DFT results

B2GP-PLYP-D3(BJ)//ωB97X-D3(BJ) predicts that gaseous SiH3(OSiMe3) (name: (trimethylsiloxy)silane) (remark: not checked against measurements) has a first vertical ionization energy of 10.21 eV and an adiabatic ionisation potential (AIP) of 9.29 eV. r2SCAN+rVV10 gives monoclinic (P21/c) Hf0.5Zr0.5O2 with Zn on 3.12% of the cation sites and compensating vacancies on 1.56% of the O sites (clamped to the polar phase's (111) plane at -2% biaxial strain, in its own lowest orientation, one quasi-random Zr16Hf15ZnO63 cell) (remark: not checked against measurements; the monoclinic phase is strongly distorted) an average low-frequency dielectric constant at constant strain of 22.7, an out-of-plane static dielectric constant at constant strain, long axis about 55° and twofold axis about 55° off the film normal, the normal lying in its acute angle of 21.1, an average high-frequency dielectric constant ε_∞ of 4.70, a lowest eigenvalue of the clamped static dielectric tensor of 16.5, an ε_2^S (static, ε_1^S ≤ ε_2^S ≤ ε_3^S, principal values) of 21.4 and a largest principal low-frequency dielectric constant, clamped (fixed strain) of 30.2. ωB97M-V/SMD//B3LYP-D4 predicts that the third transition state in the aqueous cleavage of the Si-N bond of SiF3-NHSiH3 (a cluster model of silicon nitride) by F⁻ (3 further explicit waters, etchant at 1 mol/L, associative path; at this point: 2 H transfers) has a Wiberg index of the scissile Si–N bond to the leaving group of 0.52, an IAO atomic charge at the Si centre of 1.95 e and an IAO charge q(N) of the leaving atom of -1.06 e. rev-vdW-DF2 with HSE06 band edges predicts that interstitial Li in B-Ta2O5 (C2/c) (with the pure elements as reservoirs) (remark: a lower state may be missing; not checked against measurements) has a formation energy with the Fermi level at midgap of -3.18 eV and a defect charge state q (E_F at midgap) of 1 e. HISS gives an O vacancy near the amorphous-Al2O3/bixbyite-In2O3(001) interface (0.0 Å into the bixbyite In2O3 from interface 1, total charge +2, reaction: H in the O vacancy + H on a nearby anion → the vacancy + H2) (remark: one path at one site in one model; not checked against measurements) an E_a,fwd of 1.38 eV, a reverse barrier of 0.14 eV and an E_FS − E_IS of 1.24 eV. DFT (PBEsol) predicts that SnO2 in its anatase form (I41/amd phase, no external stress) (remark: not checked against measurements) has a softest optical mode frequency at Γ (24 atoms per cell, LO-TO splitting not included) of 51 cm⁻¹ and a highest Γ-point optical phonon frequency (24-atom cell, without LO-TO splitting) of 723 cm⁻¹. r2SCAN+rVV10 gives wurtzite Al0.75Sc0.25N containing 16.7 at.% yttrium relative to total cations (zero stress, one Al28Sc12Y8N48 SQS supercell, coherent switching path through the planar layered-hexagonal structure) (remark: not checked against measurements) an activation barrier for ferroelectric switching of 117.6 meV per formula unit and a ΔE(reversed − initial), same dopant site occupancy of -1.9 meV per formula unit. r2SCAN+rVV10 predicts that V(NMe2)4 adsorbed on hydroxylated α-Al2O3(0001), with 15.3 bridging OH per nm² (coverage 0.73 per nm², intact) (remark: not checked against measurements) has an E_ad (negative values indicate attraction to the surface) of -0.81 eV. RPBE on rescaled rev-vdW-DF2 geometries gives O in place of one Si atom 2.8 Å below the Si/Ti-terminated C54-TiSi2(131) surface (axes a < b < c, O relaxes off the site) (remark: the same calculation in rev-vdW-DF2 missed its lab check on pure metals) an E_f(O_Si) referenced to H2O(g) − H2(g) and solid Si of 1.80 eV and a segregation energy relative to the equivalent site 4.6 Å below the surface (negative if this site is favored) of -0.32 eV. rev-vdW-DF2 predicts that the reaction Ru(Me-amd)2(CO)2* + H* → Ru(Me-amd)(CO)2* + HMe-amd* on Ru(0001) precovered with 10.1 H per nm² (1.59 nm² cell, HMe-amd: N,N'-dimethylacetamidine, Me-amd: N,N'-dimethylacetamidinate) (remark: the search may have missed a lower arrangement of the layer; the barrier may be too low, as DFT didn't follow the whole path; DFT didn't follow the whole path) has a breaking Ru-N bond distance at the TS of 2.11 Å, a N···H distance in the TS geometry (bond making) of 2.21 Å, an imaginary frequency of the transition state (magnitude, rigid slab) of 16 cm⁻¹, a net Bader charge on the adsorbate in the activated complex of -1.05 e and a zero-point energy contribution to the forward activation barrier of 0.01 eV. B3LYP-D4/C-PCM gives the first intermediate in the aqueous cleavage of the Si-N bond of Si(NHSiH3)(NH2)2-NHSiH3 (a cluster model of silicon nitride) by F⁻ (3 further explicit waters, etchant at 1 mol/L, associative path; at this point: adduct) a silicon–nitrogen separation along the bond to the leaving group of 1.755 Å, a new-bond length d(Si–F) of 1.829 Å and an entering group–reaction centre–leaving group bond angle of 86 °. PBE0-D3(BJ)//ωB97X-D3(BJ) predicts that gaseous Ru(CO)2(N2) (name: dicarbonyl(dinitrogen)ruthenium) has a triplet energy relative to the singlet (without ZPE) of 0.34 eV. DFT (r2SCAN) gives an O atom (bonded to 3 In and 1 Zn; 3.18 Å from the defect) at an O vacancy (charge 0; the missing O was bonded to 1 In and 2 Ga; nearest metals Ga at 1.5 Å, In at 1.7 Å, Ga at 2.9 Å, In at 3.0 Å and Zn at 3.2 Å) in amorphous In-Ga-Zn-O (In:Ga:Zn = 4:2:3) (remark: such values missed their lab check; a learned potential made the glass) a ¹⁷O NMR quadrupolar coupling parameter C_Q of -2.55 MHz and a quadrupolar asymmetry parameter η_Q of 0.73. LAK on r2SCAN geometries gives an O atom (bonded to 2 In and 2 Zn; 3.10 Å from the defect) (the higher in coupling of 2 such) at an O vacancy (charge 0; the missing O was bonded to 3 In and 1 Zn; nearest metals Zn at 1.6 Å, In at 2.0 Å, In at 2.2 Å, In at 2.4 Å and In at 3.6 Å) in amorphous In-Ga-Zn-O (In:Ga:Zn = 5:1:3) (remark: such values missed their lab check; a learned potential made the glass; it may ionize in a larger cell; the sign means little, as η is near 1) a ¹⁷O NMR quadrupolar coupling parameter C_Q of 2.08 MHz. DFT (r2SCAN) predicts that an O vacancy near the interface of amorphous SiO2 on amorphous InGaZnO4 (0.3 Å into the amorphous SiO2 from interface 1, at a site bonded to 1 In + 1 Si + 1 Zn) (remark: one site in one model; shallow levels aren't counted; a nearby site is lower; a lower state of another sort isn't counted) has a Fermi-level-independent charge state in the band gap of amorphous InGaZnO4 of 2 e. HSE06 on r2SCAN geometries predicts that an In atom (bonded to 4 O and 1 H; to 5 O without the defect; 2.16 Å from the defect) at an O vacancy holding two H (charge +2; as one H on metal and a hydroxyl; the missing O was bonded to 4 In; nearest metals In at 1.9 Å, In at 2.2 Å, In at 2.3 Å, In at 2.3 Å and Zn at 3.5 Å) in a-In-Zn-O (cation ratio In:Zn = 1:1) (remark: such values missed their lab check, which had only other elements; a learned potential made the glass) has a ¹¹⁵In quadrupole coupling C_Q (eQV_zz/h) of -251 MHz. hybrid DFT (HSE06) predicts that polar orthorhombic (Pca21) ZrO2 with Zn on 3.12% of the cation sites and Mo on 3.12% of the cation sites (zero stress, single Zr30ZnMoO64 SQS, single domain, axis 1 ∥ long axis, axis 3 ∥ P (fluorite reference)) (remark: not checked against measurements) has an elastic constant C11 of 259 GPa, an elastic constant C22 of 369 GPa, an elastic constant C33 of 369 GPa, an elastic constant C23 of 118 GPa, an elastic constant C13 of 67 GPa and an elastic constant C12 of 95 GPa. PBE0-D3(BJ)/SMD//B3LYP-D4 with 12 explicit outer waters gives the reaction [Cr(NH3)2(H2O)4]³⁺ + NH3 ⇌ [Cr(NH3)3(H2O)3]³⁺ + H2O in aqueous solution (remark: the same calculation in ωB97M-V/SMD missed its lab check; the method's mean absolute error on like measurements is 2.2 log units) a log10 of the association constant at 25 °C of 2.7. hybrid DFT (HSE06) predicts that monoclinic (P21/c) Hf0.5Zr0.5O2 with Zn on 6.25% of the cation sites and compensating vacancies on 3.12% of the O sites (stress-free, one quasi-random Hf15Zr15Zn2O62 cell) (remark: not checked against measurements) has a calculated E_g (counting any defect levels) of 5.13 eV. RPBE on rescaled r2SCAN geometries gives migration of the I interstitial in Al2Cu (I4/mcm) (path involves Al kick-out, forming I_Al) (remark: not checked against measurements; the small cell strains the interstitial, raising its energy; the small cell strains the saddle, raising its energy; the whole cell distorts at a saddle, so it may depend much on the cell's size) a migration energy for three-dimensional diffusion excluding zero-point energy of 1.21 eV and an energy barrier to diffusion in 3D with zero-point vibrational energy from r2SCAN of 1.20 eV. DFT (r2SCAN) predicts that an O atom (bonded to 2 In and 2 Ga; 2.99 Å from the defect) at interstitial H (charge -1; as H on metal; nearest metals Zn at 1.6 Å, In at 2.1 Å, Zn at 2.6 Å, Zn at 2.7 Å and Zn at 3.1 Å) in amorphous In-Ga-Zn-O (In:Ga:Zn = 3:1:2) (remark: not checked against measurements; a learned potential made the glass; usually not the lowest form at this charge; without the cell's charged background, about 0.2 eV higher per unit of positive charge; with the core hole its sign may differ) has an initial-state O 1s core-level binding energy shift relative to the O average in the defect-free film of 0.10 eV and an initial-state O 1s core-level shift (CLS) from the same atom's binding energy in the pristine structure of -0.08 eV. r2SCAN+rVV10 gives the reaction OH* + MeSO3H → O3SMe* + H2O (MeSO3H = methanesulfonic acid) on amorphous SiO2 surface with an OH density of 4.1 nm⁻² (simulation cell cross-section 1.45 nm²) (remark: not checked against measurements; one patch of a glass that a learned potential made; the slab has a lower form) a reaction energy before product desorption, relative to the separated reactants of -0.84 eV, an overall energy change of reaction from isolated reactants to isolated products of -0.40 eV and an energy of desorption of the volatile product of 0.44 eV. r2SCAN+rVV10 predicts that a surface N atom (bonded to H and Si, and to Zr of the adsorbate; donating an H bond to N; level with the adsorbate-free surface's top heavy atom) beside the adsorbed product of the step N-Zr(C5H5)(NMe2)2* + NH3 → N-Zr(C5H5)(NH2)(NMe2)* + HNMe2 (earlier: ZrCp(NMe2)3 binds at N-H and loses NMe2 as HNMe2) on β-Si3N4(0001) with 6.0 NH2 and 6.0 NH per nm² (coverage 0.67 per nm²) (remark: the product may have lower forms) has an internuclear distance of the nitrogen-hydrogen bond of 1.02 Å, an internuclear distance of the nitrogen-silicon bond of 1.71 Å, a nitrogen–zirconium bond distance to the adsorbate of 2.07 Å and a r(H···N) as hydrogen-bond donor of 2.01 Å. DFT (r2SCAN) gives an additional ruthenium atom in an amorphous SiBCN matrix containing 8% hydrogen (defect charge +1, E_F at mid-gap, mean over cells (lowest-energy site in each)) (remark: not checked against measurements; the glass is a bond-switching model; the guest binds to a flaw of the glass in some cells; charge or spin leaves the guest in some cells; the glass settled further in some cells) a solution energy relative to bulk Ru of 1.47 eV and an E_sol vs. isolated Ru atom of -4.80 eV.